Calculated properties

DD-PBE0 on HSE06 geometries predicts that C on O's site next to Ti on In's site in bixbyite In2O3 (Ia-3) (charge +2, spin 1/2, on the In site with 6 O at a mean 2.19 Å, about C1 symmetry, nucleus: In with 5 O at 2.09 to 2.18 Å, 3.5 Å from the atom with the most spin) has a quadrupolar coupling constant C_Q of ¹¹⁵In of 312 MHz and a net spin within the atom's Voronoi cell of 0.004 electrons.

HSE predicts that rhenium replacing gallium in GaInO4Zn (P2/m) (Ga and Zn ordered in rows, charge +1, spin 3/2, about C1 symmetry, nucleus: In with 6 O at 2.14 to 2.24 Å, 3.64 Å from the atom with the most spin) has a quadrupolar coupling constant C_Q of ¹¹⁵In of 155 MHz, a η_EFG of 0.81, a net spin within the atom's Voronoi cell of 0.005 electrons, a s-orbital spin population in the atom's PAW sphere of 0.004 electrons, a net p-electron spin within the atom's projector augmented-wave sphere of 0.003 electrons and an atomic d spin population ρ_d (PAW sphere) of 0.001 electrons.